amorphous InGaZnO4 generated with a cooling rate of 270 K/ps, O atom (neighbours Ga at 1.91 Å (which has 4 O), Zn at 1.97 Å (4 O), Zn at 2.05 Å (5 O), In at 2.63 Å (6 O); 1.75 Å from the defect) at an O vacancy (charge +2; the missing O was bonded to 1 In, 1 Ga and 1 Zn; nearest metals Ga at 1.7 Å, Zn at 2.4 Å, In at 2.9 Å, Zn at 3.1 Å and In at 3.6 Å)
functional: LAK with a full core hole on r2SCAN geometries
remark: such values missed their lab check; a learned potential made the glass; the structure isn't a minimum in HSE06
shift of the onset of the O K-edge absorption (relative to the same atom without the defect): -0.66 eV
shift of the centroid of the O K-edge absorption (relative to the same atom without the defect): -0.49 eV